cobalt metal (Co), film, in (0001) orientation,, about 14 Å thick, with Fe for the outermost Co by DFT-PBEsol => density of states within about 0.2 eV of the Fermi level 1.103 states/eV per atom, spin polarisation near the Fermi level -59.66 %, largest spin moment on one atom 2.509 μB
tetragonal HgMgS₂ (P4/mmm), (110) facet, 10.7 Å film by DFT-PBE (remark: doubtful) => density of states within about 0.2 eV of the Fermi level 0.158 states/eV per atom
Ti3NbN4 (P4/mmm), (110) surface, 6.5 Å film by DFT-PBEsol => density of states within about 0.2 eV of the Fermi level 0.429 states/eV per atom
monoclinic PdNiSi₂ (P2₁), (001) facet, 9.3 Å film by DFT-PBEsol => density of states within about 0.2 eV of the Fermi level 0.336 states/eV per atom
CdO (Fm-3m), (001) surface, 7.1 Å film by RPBE => density of states within about 0.2 eV of the Fermi level 0.066 states/eV per atom
phi-AgIn2 (I4/mcm), (101) surface, 8.9 Å film by DFT-PBEsol (remark: doubtful) => density of states within about 0.2 eV of the Fermi level 0.389 states/eV per atom
C16 Zr₂Ni (I4/mcm), (101) facet, 6.0 Å film by DFT (LDA) => density of states within about 0.2 eV of the Fermi level 1.258 states/eV per atom
trigonal Pd₅Ni (P-3m1) by DFT-PBE => density of states within about 0.2 eV of the Fermi level 1.681 states/eV per atom, spin polarisation near the Fermi level -41.84 %, largest spin moment on one atom 0.962 μB